Calculated properties

ZnPd3Ca3 (Cmcm) by r2SCAN meta-GGA → Re εr at 633 nm wavelength -6.0, imaginary dielectric function ε2(633 nm) 8.3
AgHf3C (Cmcm) by r2SCAN meta-GGA → Re εr at 633 nm wavelength -2.5, imaginary dielectric function ε2(633 nm) 17
Ga2Rh3Zr (P-3m1) by r2SCAN meta-GGA → Re εr at 633 nm wavelength 7.7, imaginary dielectric function ε2(633 nm) 18
Zn6HfSc2 (P6/mmm) by r2SCAN meta-GGA → Re εr at 633 nm wavelength -5.3, imaginary dielectric function ε2(633 nm) 13
Zn8MgLa3 (R3m) by r2SCAN meta-GGA → Re εr at 633 nm wavelength -16, imaginary dielectric function ε2(633 nm) 26
Sc5Ag4Ga (P4/mmm) by r2SCAN meta-GGA → Re εr at 633 nm wavelength -2.7, imaginary dielectric function ε2(633 nm) 10
IrPtB (Fdd2) by r2SCAN meta-GGA → Re εr at 633 nm wavelength -1.0, imaginary dielectric function ε2(633 nm) 18
Zn2Au4Cu5 (P2/m) by r2SCAN meta-GGA → Re εr at 633 nm wavelength -12, imaginary dielectric function ε2(633 nm) 8.0
In5ZnLa6 (Cmmm) by r2SCAN meta-GGA → Re εr at 633 nm wavelength -1.6, imaginary dielectric function ε2(633 nm) 22
InZn2Sr2 (C2/c) by r2SCAN meta-GGA → Re εr at 633 nm wavelength -11, imaginary dielectric function ε2(633 nm) 13
RhFeHf2 (P4/mmm) by r2SCAN meta-GGA → Re εr at 633 nm wavelength 3.4, imaginary dielectric function ε2(633 nm) 16
Al16Co3Y4 (P4/mmm) by r2SCAN meta-GGA → Re εr at 633 nm wavelength 7.1, imaginary dielectric function ε2(633 nm) 24
RuNbTe (R-3m) by r2SCAN+rVV10 → Re εr at 633 nm wavelength 18, imaginary dielectric function ε2(633 nm) 13
Sn2Pt4LaCa (P-6m2) by r2SCAN meta-GGA → Re εr at 633 nm wavelength -3.3, imaginary dielectric function ε2(633 nm) 9.6
Np2ClF6 (Immm) by r2SCAN+U → Re εr at 633 nm wavelength 3.0, imaginary dielectric function ε2(633 nm) 0.06
PdMg4Y (Pmma) by r2SCAN meta-GGA → Re εr at 633 nm wavelength -13, imaginary dielectric function ε2(633 nm) 19
Al9Ag2La3 (Immm) by r2SCAN meta-GGA → Re εr at 633 nm wavelength -2.1, imaginary dielectric function ε2(633 nm) 29
AgCu7 (P4/mmm) by r2SCAN meta-GGA → Re εr at 633 nm wavelength -11, imaginary dielectric function ε2(633 nm) 7.6
ZnCsSbTe3 (Cmcm) by r2SCAN+rVV10 → Re εr at 633 nm wavelength 12, imaginary dielectric function ε2(633 nm) 4.5
Ni3Cu (P-6m2) by r2SCAN meta-GGA → Re εr at 633 nm wavelength -14, imaginary dielectric function ε2(633 nm) 25
Pt3IrNb12 (Pmmm) by r2SCAN meta-GGA → Re εr at 633 nm wavelength -5.9, imaginary dielectric function ε2(633 nm) 37
Zn2NiCo (I4/mmm) by r2SCAN meta-GGA → Re εr at 633 nm wavelength -8.2, imaginary dielectric function ε2(633 nm) 19
InFe4Y (F-43m) by r2SCAN meta-GGA → Re εr at 633 nm wavelength 2.7, imaginary dielectric function ε2(633 nm) 23
Ru4Sc11 (Fm-3m) by r2SCAN meta-GGA → Re εr at 633 nm wavelength 10, imaginary dielectric function ε2(633 nm) 20
Cu3MgBa2As4 (P-4m2) by r2SCAN meta-GGA → Re εr at 633 nm wavelength 9.7, imaginary dielectric function ε2(633 nm) 6.1
Fe2Ge (P-3m1) by r2SCAN meta-GGA → Re εr at 633 nm wavelength -1.1, imaginary dielectric function ε2(633 nm) 21
Zr3ScY2N6 (C2/m) by r2SCAN meta-GGA → Re εr at 633 nm wavelength -4.1, imaginary dielectric function ε2(633 nm) 1.0
Ga7Sn6 (R-3m) by r2SCAN meta-GGA → Re εr at 633 nm wavelength -45, imaginary dielectric function ε2(633 nm) 27
Nb2RuIr5 (Pbam) by r2SCAN meta-GGA → Re εr at 633 nm wavelength 18, imaginary dielectric function ε2(633 nm) 41
AuPd6Sr2Ge (C2/m) by r2SCAN meta-GGA → Re εr at 633 nm wavelength 1.3, imaginary dielectric function ε2(633 nm) 21
Ag2PdCa5 (Pbam) by r2SCAN meta-GGA → Re εr at 633 nm wavelength -10, imaginary dielectric function ε2(633 nm) 7.6
SrYZn2 (P4/mmm) by r2SCAN meta-GGA → Re εr at 633 nm wavelength -2.3, imaginary dielectric function ε2(633 nm) 15